Computed values

Compound & System & Method & Remark & C_Q(¹⁷O) [MHz] & Asymmetry parameter of the nuclear quadrupole interaction \\
\hline
amorphous InGaZnO4 of low density (5.53 g/cm³) & O atom (bonded to 1 In and 2 Ga at 1.85 to 2.19 Å), defect-free, quenched sample 1 & r2SCAN & such values missed their lab check; a learned potential made the glass & 6.93 & 0.23 \\